r2SCAN+D3(BJ) gives InGaSe2I2 in Cm (+1.5% biaxial strain in the (010) plane) a longest center-to-vertex distance in the In coordination polyhedron of 2.691 Å and a strain along the (010) plane normal of -0.359 %. r2SCAN meta-GGA gives orthorhombic InB$_{4}$N$_{5}$ in Imm2 (at 3 GPa) a longest center-to-vertex distance in the In coordination polyhedron of 2.053 Å and a volumetric change of -0.964 %. r2SCAN meta-GGA gives monoclinic Ga$_{2}$In$_{2}$AsP$_{2}$Sb in P2 ((100) in-plane biaxial strain of -2%) a longest center-to-vertex distance in the In coordination polyhedron of 2.713 Å and a strain along the (100) plane normal of 1.928 %. r2SCAN meta-GGA gives MnFeInGa in Pmmm a longest center-to-vertex distance in the In coordination polyhedron of 2.820 Å. r2SCAN meta-GGA gives orthorhombic Al$_{3}$InP$_{3}$As in Pmm2 ((001) in-plane biaxial strain of +1.5%) a longest center-to-vertex distance in the In coordination polyhedron of 2.543 Å and a strain along the (001) plane normal of -1.540 %. r2SCAN meta-GGA gives orthorhombic Sn$_{2}$InPtBa in Imm2 ((001) in-plane biaxial strain of +1.6%) a longest center-to-vertex distance in the In coordination polyhedron of 2.735 Å and a strain along the (001) plane normal of -1.523 %. HSE06+D3 gives monoclinic indium(II) selenide in C2/m ((100) in-plane biaxial strain of -1.5%) a longest center-to-vertex distance in the In coordination polyhedron of 2.785 Å. r2SCAN meta-GGA gives Pd9AlIn2 in Immm a longest center-to-vertex distance in the In coordination polyhedron of 2.897 Å. r2SCAN meta-GGA gives monoclinic InTlRb$_{2}$O$_{4}$ in P2/m ((010) in-plane biaxial strain of +2%) a longest center-to-vertex distance in the In coordination polyhedron of 2.279 Å and a strain along the (010) plane normal of -1.406 %. r2SCAN meta-GGA gives orthorhombic AlInN$_{2}$ in Pmc2$_{1}$ ((010) in-plane biaxial strain of -0.8%) a longest center-to-vertex distance in the In coordination polyhedron of 2.178 Å and a strain along the (010) plane normal of 0.607 %. r2SCAN meta-GGA predicts that orthorhombic InCuSSe in I2$_{1}$2$_{1}$2$_{1}$ (uniaxial strain ∥ [001]: -1.5%) has a longest center-to-vertex distance in the In coordination polyhedron of 2.593 Å and an average transverse strain of 0.597 %. r2SCAN meta-GGA gives monoclinic GaIn$_{3}$AsPSb$_{2}$ in Cm ((001) in-plane biaxial strain of -1.5%) a longest center-to-vertex distance in the In coordination polyhedron of 2.818 Å and a strain along the (001) plane normal of 1.263 %. HSE06+D3 predicts that monoclinic InScS$_{3}$ in P2$_{1}$/m (uniaxial strain ∥ [010]: -0.75%) has a longest center-to-vertex distance in the In coordination polyhedron of 2.573 Å and an average transverse strain of 0.161 %. HSE06 hybrid DFT predicts that monoclinic Al$_{3}$InAsSb$_{3}$ in Cm ((001) in-plane biaxial strain of +3%) has a longest center-to-vertex distance in the In coordination polyhedron of 2.851 Å and a strain along the (001) plane normal of -2.311 %. r2SCAN meta-GGA predicts that orthorhombic InScY$_{2}$N$_{4}$ in Cmmm (uniaxial strain ∥ [010]: -2%) has a longest center-to-vertex distance in the In coordination polyhedron of 2.440 Å and an average transverse strain of 0.572 %. r2SCAN+D3(BJ) gives monoclinic In$_{2}$BiSbTe$_{6}$ in Pm ((001) in-plane biaxial strain of +1.5%) a longest center-to-vertex distance in the In coordination polyhedron of 3.178 Å and a strain along the (001) plane normal of -1.705 %.